r2SCAN+rVV10 predicts that the CsNdCdTe3(010) surface (space group Cmcm) (remark: 4f levels left out) has an E_vac − E_VBM of 3.10 eV.
r²SCAN gives the RhPt3(111) surface (space group I4/mmm) a work function Φ of 5.26 eV.